Computed values

r2SCAN+U+rVV10 run on Mn2Sb3O6Cl [P2/c] finished: electron effective mass m* = 0.79 m₀
r2SCAN run on Ca4H6O [P42/nmc] finished: electron effective mass m* = 1.60 m₀
r2SCAN run on Cs2ZnO2 [P21/c] finished: electron effective mass m* = 0.42 m₀
r2SCAN run on AgYO2 [Pnma] finished: electron effective mass m* = 0.91 m₀
r2SCAN+rVV10 run on GeS [Cmcm] finished: electron effective mass m* = 0.25 m₀
r2SCAN+rVV10 run on TaCuRb2Se4 [Fddd] finished: electron effective mass m* = 2.30 m₀
r2SCAN+rVV10 run on InPb2NaCl8 [P2/m] finished: electron effective mass m* = 1.60 m₀
r2SCAN run on VBiBaO5 [P-1] finished: electron effective mass m* = 3.60 m₀
r2SCAN+rVV10 run on C10H18Cu3N4O16P4 [P-1] finished: electron effective mass m* = 12.00 m₀
r2SCAN+rVV10 run on C8H2Cl5N [P21/m] finished: electron effective mass m* = 3.10 m₀
r2SCAN+rVV10 run on C26H32N2O8 [P-1] finished: electron effective mass m* = 6.30 m₀
r2SCAN+U run on weberite-type U2Ba2O7 finished: electron effective mass m* = 2.70 m₀